Calculated properties

compound & space group & case & functional & relative DMFT spectral weight of the magnetic ions at the poorer gap edge (taken as 0 for no gap or a gap set by a wide band) [%] \\
\hline
V$_{3}$K$_{3}$O$_{8}$ & P$\bar{3}$m1, trigonal & double counting: following, kelvin: 600 & PBEsol+DMFT at 600 K & 73 \\
NbMnCl$_{6}$ & P$\bar{3}$1c, trigonal & u: 6.0, double counting: following, bands: pbesol, kelvin: 600 & PBEsol+DMFT at 600 K with U = 6 eV & 74 \\
Mo$_{2}$MgO$_{4}$ & Fd$\bar{3}$m, cubic & double counting: following, kelvin: 600 & r2SCAN+DMFT at 600 K & 0.00 \\
Ruddlesden–Popper V$_{2}$Sr$_{3}$O$_{7}$ & - & double counting: following, kelvin: 600 & r2SCAN+DMFT at 600 K & 0.00 \\